Computed values

compound  space group  case  theory  remark  result  observed
LuBaO6I  P312  (0001) in-plane biaxial strain of +3%, no out-of-plane cell relaxation  TASK  -  calculated bandgap energy 3.63 eV  -
PbAlP  P3m1  -  DFT (PBEsol)  -  E_f -0.16 eV atom⁻¹  -
GaGe2Sb  I-42d  -  DFT (PBEsol)  -  bulk modulus K 56 GPa  -
Ga2InPAs2  I-4m2  -  PET-OMat-S (machine-learned potential)  -  elastic stiffness coefficient c44 43.47 GPa; Poisson's ratio from the Hill-averaged bulk and shear moduli 0.262; empirical-model Hv 5.086 GPa; polycrystalline P-wave velocity 4.620 km/s; vt (polycrystal) 2.623 km/s; Debye temperature from elastic constants 298.5 K  -
SnCu2GeTe4  Fmm2  at the lattice parameters of Na2SnGeTe4  DFT (PBEsol)  -  mean density of states in a window of roughly ±0.2 eV centred on EF 0.453 states/eV per atom  -
anti-CdCl2-type yttrium hypocarbide  -  biaxially strained by -1.6% in the (0001) plane  BEEF-vdW  -  calculated bandgap energy 0.00 eV  unstrained Y2C (R-3m): band gap = 0 eV (metallic, no gap)
Ni2LaGe2  I4/mmm  -  AM05  -  mean density of states in a window of roughly ±0.2 eV centred on EF 0.825 states/eV per atom  -
Ga3In4Sb3As4  R3m  -  vdW-DF-C09  doubtful: it includes the strain energy of another functional's geometry  E_f -0.12 eV atom⁻¹  -
HgZnSe2  I-42d  -  r2SCAN+D3(BJ)-ATM  -  mh* (harmonic average over directions) 0.146 m_e  -
Mg3CdAt8  I-42m  -  PET-MAD-S 1.6+D3(BJ) (machine-learned potential)  -  bulk modulus K 13 GPa  -
Al2InAu3  P4/mmm  -  optB88-vdW  -  E_f -0.23 eV atom⁻¹  -
Zn4HgTe5  R3m  -  Stillinger-Weber (force field)  -  volume per atom 29.4 Å³ per atom  -
Si  C2/m  +1.5% biaxial strain in the (001) plane  r2SCAN meta-GGA  -  distance from Si to its farthest first-shell neighbor 2.431 Å; perpendicular strain ε⊥ along the (001) normal -0.886 %  -
In2CdGeO6  R3  -  DFT (PBEsol)  -  bulk modulus K 162 GPa  -
GaIn3N2As2  Cm  -  r2SCAN meta-GGA  -  volume per atom 19.8 Å³ per atom  -
Si5C3  Amm2  pressurized to 8 GPa  GFN1-xTB (tight binding)  -  volume per atom 12.5 Å³ per atom  -